- monoclinic Co2V2O11Se2 (space group P2_1/m, #11): r2SCAN+U shifted to the HSE06 gap long-wavelength index of refraction 2.11, high-frequency dielectric constant 4.45, refractive index n (λ = 589 nm) 2.20, birefringence in the long-wavelength limit 0.195, optical anisotropy Δn (589 nm) 0.228, Abbe value 15